With r2SCAN+U+rVV10, we obtain for K2WBr2Cl4 (I4/m) a magnitude of the W spin magnetic moment with spin-orbit coupling of 1.23 μ_B. Calculations on Sr4FeSnO8 (P4/mmm) with r2SCAN+U yield a magnitude of the Fe spin magnetic moment with spin-orbit coupling of 3.49 μ_B and a total spin magnetization with SOC of 4.00 μB per formula unit. With r2SCAN+U+rVV10, we obtain for NaTlCuCl6 (C2) a magnitude of the Cu spin magnetic moment with spin-orbit coupling of 0.61 μ_B. Calculations on PbAc2NiO6 (C2/m) with r2SCAN+U yield a magnitude of the Ni spin magnetic moment with spin-orbit coupling of 1.67 μ_B. Calculations on Ba2BiNiO6 (Fm-3m) with r2SCAN+U yield a magnitude of the Ni spin magnetic moment with spin-orbit coupling of 1.34 μ_B and a total spin magnetization with SOC of 1.00 μB per formula unit. With r²SCAN, we obtain for V5WRu4 (P4/mmm) a magnitude of the Ru spin magnetic moment with spin-orbit coupling of 0.18 μ_B and a total spin magnetization with SOC of 2.40 μB per formula unit. Calculations on Ra2Rh3O8 (P-1) with r²SCAN yield a magnitude of the Rh spin magnetic moment with spin-orbit coupling of 0.35 μ_B. Calculations on Na3MnPu2Se6 (C2/m) with r2SCAN+rVV10 yield a magnitude of the Mn spin magnetic moment with spin-orbit coupling of 4.44 μ_B, a magnitude of the Pu spin magnetic moment with spin-orbit coupling of 4.35 μ_B and a total spin magnetization with SOC of 13.72 μB per formula unit. With r²SCAN, we obtain for Tl2Cu2PuS4 (C2/m) a magnitude of the Pu spin magnetic moment with spin-orbit coupling of 3.90 μ_B. Calculations on BaScBi (I4/mmm) with r2SCAN+rVV10 yield a magnitude of the Sc spin magnetic moment with spin-orbit coupling of 0.53 μ_B and a total spin magnetization with SOC of 0.95 μB per formula unit. With r2SCAN+rVV10, we obtain for Li2CeAcSe4 (P2/m) a magnitude of the Ce spin magnetic moment with spin-orbit coupling of 1.00 μ_B and a total spin magnetization with SOC of 0.99 μB per formula unit. Calculations on MnAuInTe3 (Cmcm) with r2SCAN+rVV10 yield a magnitude of the Mn spin magnetic moment with spin-orbit coupling of 4.07 μ_B and a total spin magnetization with SOC of 3.95 μB per formula unit. With r²SCAN, we obtain for Sr2InIrO6 (P21/c) a magnitude of the Ir spin magnetic moment with spin-orbit coupling of 0.71 μ_B. With r2SCAN+rVV10, we obtain for CsPa2Br8 (P-1) a magnitude of the Pa spin magnetic moment with spin-orbit coupling of 1.12 μ_B and a total spin magnetization with SOC of 2.89 μB per formula unit. Calculations on BiAm3Sn4O14 (R-3m) with r²SCAN yield a magnitude of the Am spin magnetic moment with spin-orbit coupling of 5.21 μ_B and a total spin magnetization with SOC of 17.50 μB per formula unit. With r2SCAN+U, we obtain for CuMnWO6 (P4_2nm) a magnitude of the Cu spin magnetic moment with spin-orbit coupling of 0.72 μ_B and a magnitude of the Mn spin magnetic moment with spin-orbit coupling of 2.56 μ_B. With r²SCAN, we obtain for LiTiTe2 (P-3m1) a magnitude of the Ti spin magnetic moment with spin-orbit coupling of 0.94 μ_B and a total spin magnetization with SOC of 1.01 μB per formula unit. Calculations on NiI3 (R-3) with r2SCAN+U+rVV10 yield a magnitude of the Ni spin magnetic moment with spin-orbit coupling of 1.39 μ_B. Calculations on Lu2MgWO6 (P1) with r2SCAN+U yield a magnitude of the W spin magnetic moment with spin-orbit coupling of 0.87 μ_B. With r²SCAN, we obtain for RbLiCmO3 (Cmcm) an abs(m_s) on Cm (SOC) of 5.41 μ_B and a total spin magnetization with SOC of 5.82 μB per formula unit. With r2SCAN+rVV10, we obtain for Tl3Ce3GeSe8 (R-3m) a magnitude of the Ce spin magnetic moment with spin-orbit coupling of 0.41 μ_B. With r²SCAN, we obtain for Ni5Rh6Pt (Cmmm) a magnitude of the Ni spin magnetic moment with spin-orbit coupling of 0.95 μ_B, a magnitude of the Rh spin magnetic moment with spin-orbit coupling of 0.77 μ_B, a magnitude of the Pt spin magnetic moment with spin-orbit coupling of 0.29 μ_B and a total spin magnetization with SOC of 9.16 μB per formula unit. With r2SCAN+U, we obtain for Tl3SnV2F9 (P-3m1) a magnitude of the V spin magnetic moment with spin-orbit coupling of 2.24 μ_B. Calculations on HgRuBr2F4 (C2/m) with r2SCAN+rVV10 yield a magnitude of the Ru spin magnetic moment with spin-orbit coupling of 1.14 μ_B. Calculations on Na3Y2US6 (C2/m) with r²SCAN yield a magnitude of the U spin magnetic moment with spin-orbit coupling of 2.42 μ_B. With r2SCAN+rVV10, we obtain for Na2NpCl6 (P4_2/mnm) a magnitude of the Np spin magnetic moment with spin-orbit coupling of 2.72 μ_B and a total spin magnetization with SOC of 2.87 μB per formula unit. With r²SCAN, we obtain for AmZn3P3 (Cmcm) a magnitude of the Am spin magnetic moment with spin-orbit coupling of 5.80 μ_B. With r2SCAN+U, we obtain for PbCoPuO6 (P-31c) a magnitude of the Pu spin magnetic moment with spin-orbit coupling of 1.10 μ_B. With r²SCAN, we obtain for CeAg2UO2Se2 (P4mm) a magnitude of the Ce spin magnetic moment with spin-orbit coupling of 0.96 μ_B, a magnitude of the U spin magnetic moment with spin-orbit coupling of 2.07 μ_B and a total spin magnetization with SOC of 3.82 μB per formula unit. Calculations on TlPu2Br6 (P-31m) with r2SCAN+U yield a magnitude of the Pu spin magnetic moment with spin-orbit coupling of 5.04 μ_B and a total spin magnetization with SOC of 10.72 μB per formula unit. With r²SCAN, we obtain for VCo2Pt8 (C2/m) a magnitude of the V spin magnetic moment with spin-orbit coupling of 1.38 μ_B, a magnitude of the Co spin magnetic moment with spin-orbit coupling of 2.15 μ_B, a magnitude of the Pt spin magnetic moment with spin-orbit coupling of 0.20 μ_B and a total spin magnetization with SOC of 4.11 μB per formula unit. Calculations on PaRu2Au (P4/mmm) with r²SCAN yield a magnitude of the Ru spin magnetic moment with spin-orbit coupling of 0.28 μ_B and a total spin magnetization with SOC of 0.48 μB per formula unit.